Calculated properties

crystal & system & functional & remark & result \\
\hline
Σ27 (115)[1-10] symmetric tilt grain boundary in diamond-cubic C & - & PBEsol & not checked against measurements; a lower structure may exist & ideal work of separation 8.14 J/m2 \\
the Σ5 (310)[001] symmetric tilt grain boundary in bcc Nb & - & PBEsol & not checked against measurements & ideal work of separation 3.91 J/m2 \\
the Σ3 (55-4)/(-1-18)[1-10] asymmetric tilt grain boundary in bcc Ta & - & PBEsol & not checked against measurements & ideal work of separation 5.19 J/m2 \\
fcc Ir(111) junction with an S areal density of 12.1 × 10¹⁸ m⁻² between the two Ir leads & bottom-to-top order, close-packed directions parallel, both leads aligned & RPBE & the same calculation in r2SCAN missed its lab check; an idealized interface; a small or negative work is unsure & smallest work of separation among the possible fracture planes -0.66 J/m2 \\
the Σ3 (77-5)/(-1 -1 11)[1-10] asymmetric tilt grain boundary in fcc Ag & - & r2SCAN & not checked against measurements; may depend on the cell's size & ideal work of separation 1.66 J/m2 \\
[11̄0]-axis Σ11 (332) symmetric tilt CSL boundary in Au (fcc) & - & RPBE & not checked against measurements & ideal work of separation 0.84 J/m2 \\
fcc Cu(111) junction with an H areal density of 3 × 10¹⁸ m⁻² between the two Cu leads & bottom-to-top order, close-packed directions parallel, both leads aligned & PBEsol & the same calculation in r2SCAN missed its lab check; an idealized interface & smallest work of separation among the possible fracture planes 2.96 J/m2 \\
bcc Mo(110)/Cl (12.5 atoms/nm²)/bcc Mo(110) interface & listed in order from bottom to top, close-packed rows aligned in plane & r2SCAN & this method missed its lab check; an idealized interface; a small or negative work is unsure & smallest work of separation among the possible fracture planes 0.04 J/m2 \\
Σ3 (221̄)/(001) ATGB with a [11̄0] tilt axis in bcc-W & - & r2SCAN & not checked against measurements & ideal work of separation 6.38 J/m2 \\
O-decorated C54 TiSi₂(001)/C54 TiSi₂(001) interface (15.3 O atoms nm⁻²) & written from lowest layer to highest, close-packed rows running in the same direction, cell with a shortest and c longest & r2SCAN & this method missed its lab check; an idealized interface; the parted faces rebuild; a lower structure may exist & smallest work of separation among the possible fracture planes 1.03 J/m2 \\
Al-terminated theta-CuAl₂(110) joined to Al₂-terminated theta-CuAl₂(110) through 8.2 × 10¹⁴ atoms cm⁻² of oxygen & listed in order from bottom to top, close-packed rows aligned in plane & PBEsol & the same calculation in r2SCAN missed its lab check; an idealized interface; the parted faces rebuild & smallest work of separation among the possible fracture planes 1.98 J/m2 \\
the Σ27 (115)[1-10] symmetric tilt grain boundary in CsCl-type NiAl & - & r2SCAN & not checked against measurements & ideal work of separation 3.77 J/m2 \\
Σ41 (540)[001] symmetric tilt grain boundary in fcc Al & - & r2SCAN & not checked against measurements & ideal work of separation 1.82 J/m2 \\
Σ75 (7-51)[11-2] symmetric tilt grain boundary in rock-salt HfN & - & PBEsol & not checked against measurements & ideal work of separation 3.28 J/m2 \\
Σ11 (332)[1-10] symmetric tilt grain boundary in L12 Al3Sc & - & RPBE & not checked against measurements; a lower structure may exist; may depend on the cell's size & ideal work of separation 1.68 J/m2 \\
the (32-53) twin boundary in WC-type TaN & - & PBEsol & not checked against measurements; a lower structure may exist & ideal work of separation 3.87 J/m2 \\
C11b-MoSi₂(110)/O (7.1 nm⁻²)/C11b-MoSi₂(110) stack & listed in order from bottom to top, close-packed rows aligned in plane & r2SCAN & this method missed its lab check; an idealized interface; it has moments that may be an artifact; a lower structure may exist & smallest work of separation among the possible fracture planes 2.17 J/m2 \\
(203)[010] symmetrical tilt grain boundary in C11b WSi₂ & - & RPBE & not checked against measurements; a lower structure may exist & ideal work of separation 2.80 J/m2 \\
the (11-27)[1-100] symmetric tilt grain boundary in hcp Re & - & PBEsol & not checked against measurements; may depend on the cell's size & ideal work of separation 5.73 J/m2 \\
Σ15 (5-12)[11-2] symmetric tilt grain boundary in rock-salt TiN & - & PBEsol & not checked against measurements & ideal work of separation 2.25 J/m2 \\
Σ7 (321)[-111] symmetric tilt grain boundary in CsCl-type IrAl & - & r2SCAN & not checked against measurements & ideal work of separation 3.54 J/m2 \\
two CsCl-type RhAl(110) electrodes joined by 8 N atoms per nm² & listed in order from bottom to top, close-packed rows aligned in plane & RPBE & the same calculation in r2SCAN missed its lab check; an idealized interface & smallest work of separation among the possible fracture planes 1.86 J/m2 \\
the Si-terminated fluorite CoSi2(111) / 8.2 F atoms per nm² / Si-terminated fluorite CoSi2(111) junction & listed from the bottom up, close-packed rows parallel, the two leads aligned & PBEsol & the same calculation in r2SCAN missed its lab check; an idealized interface; a lower structure may exist & smallest work of separation among the possible fracture planes 1.04 J/m2 \\
Σ5 (210)[001] symmetric tilt grain boundary in bcc Fe & - & RPBE & not checked against measurements & ideal work of separation 2.97 J/m2 \\
fcc Rh(111) junction with an F areal density of 7.1 × 10¹⁸ m⁻² between the two Rh leads & bottom-to-top order, close-packed directions parallel, both leads aligned & RPBE & the same calculation in r2SCAN missed its lab check; an idealized interface & smallest work of separation among the possible fracture planes 1.40 J/m2 \\
(130) twin grain boundary in monoclinic HfO₂ & - & r2SCAN & not checked against measurements; a lower structure may exist & ideal work of separation 2.84 J/m2 \\
hcp Zr (101̄4)[12̄10] symmetric tilt grain boundary & - & r2SCAN & not checked against measurements; r2SCAN puts another bulk phase lower; the work of separation may be too high; may not be converged; may depend on the cell's size; the boundary is a wide layer & ideal work of separation 3.07 J/m2 \\
the Σ13 (510)[001] symmetric tilt grain boundary in diamond-cubic Ge & - & HSE06 & not checked against measurements; may depend on the cell's size & ideal work of separation 1.72 J/m2 \\
hcp Os (101̄6)[12̄10] symmetric tilt grain boundary & - & PBEsol & not checked against measurements & ideal work of separation 5.56 J/m2 \\
hcp Ru (1 1 2̄ 10)[11̄00] symmetric tilt grain boundary & - & r2SCAN & not checked against measurements & ideal work of separation 4.46 J/m2 \\
the Σ25 (430)[001] symmetric tilt grain boundary in diamond-cubic Si & - & PBEsol & not checked against measurements; may depend on the cell's size & ideal work of separation 2.55 J/m2 \\
the Σ11 (332)[1-10] symmetric tilt grain boundary in CsCl-type RuAl & - & PBEsol & not checked against measurements & ideal work of separation 4.70 J/m2 \\